- quartz-type GeO$_{2}$, N$_{\mathrm{O}}$-N$_{\mathrm{O}}$ associate, charge -1, spin 1/2, about C1 symmetry, nucleus: Ge with 3 O at 1.74 to 1.76 Å and 1 N at 1.81 Å, 1.81 Å from the atom with the most spin: HSE (remark: this charge is never the stable one; the isotropic part lacks core polarization) germanium-73 hyperfine tensor eigenvalue closest to zero 20.5 MHz, ⁷³Ge hyperfine principal value A$_{2}$ (ordered by magnitude) 21.8 MHz, largest-magnitude principal value of the ⁷³Ge hyperfine tensor 22.5 MHz
- diamond-cubic Ge in Fd-3m, vacancy of Ge next to interstitial H, at the measured lattice, charge -2, spin 1/2, about Cs symmetry, nucleus: Ge with 4 Ge at 2.46 to 2.52 Å, 4.47 Å from the atom with the most spin, mean of 2 alike: HSE (remark: probably depends on the cell's size; sensitive to the k-mesh; the isotropic part lacks core polarization) germanium-73 hyperfine tensor eigenvalue closest to zero -5.03 MHz, ⁷³Ge hyperfine principal value A$_{2}$ (ordered by magnitude) -5.08 MHz, largest-magnitude principal value of the ⁷³Ge hyperfine tensor -7.45 MHz